Calculated properties

SiMeCl3 adsorbed on α-cristobalite SiO2(101) with 4.9 single silanols per nm², molecularly adsorbed at 0.61 per nm² / ωB97M-V//r2SCAN+rVV10 (remark: the same calculation in r2SCAN+rVV10 missed its lab check) / adsorption energy (negative if bound) -0.51 eV
aniline adsorbed on bare cubic TaN(100), distorted, molecularly adsorbed at 0.65 per nm² / r2SCAN+rVV10 (remark: this method missed its lab check; the thin slab distorts; the surface is metastable, as it has a lower form) / adsorption energy (negative if bound) -2.34 eV
(CH3)3CNH2(ad) on a Ru(0001) slab preloaded with 2.5 acac ligands per nm², 1.59 nm² cell, acac: acetylacetonate / rev-vdW-DF2 (remark: this method missed its lab check on clean surfaces) / adsorption energy (negative if bound) -0.91 eV
RuCp2 adsorbed on hydroxylated monoclinic HfO2(-111), with 2.3 terminal OH and 2.3 bridging OH per nm², coverage 0.76 per nm², intact / RPA@PBEsol//r2SCAN+rVV10 (remark: not checked against measurements) / adsorption energy (negative if bound) -0.62 eV
H2S adsorbed on Si(111), with one F on each top Si atom, coverage 0.87 per nm², intact / CCSD(T)-corrected RPA+rSE//r2SCAN+rVV10 (remark: not checked against measurements; an idealized termination) / adsorption energy (negative if bound) -0.12 eV
Co(0001) with adsorbed BHCl2 / RPBE//rev-vdW-DF2 (remark: the same calculation in rev-vdW-DF2 missed its lab check) / adsorption energy (negative if bound) -0.55 eV / formation energy (against HCl(g), BH3(g) and H2(g)) -2.17 eV
H2O adsorbed at the bare (110) facet of RuAl, molecularly adsorbed at 1.00 per nm² / vdW-DF2 (remark: the same calculation in r2SCAN+rVV10 missed its lab check) / adsorption energy (negative if bound) -0.38 eV
H2S adsorption on hydroxylated hexagonal La2O3(0001), OH coverage 10.0 nm⁻², molecularly adsorbed at 0.83 per nm² / RPBE-D3//r2SCAN+rVV10 (remark: not checked against measurements; one of several forms of this termination; the surface is metastable, as it has a lower form; at best metastable, as a reacted form is lower in r2SCAN+rVV10) / adsorption energy (negative if bound) -0.43 eV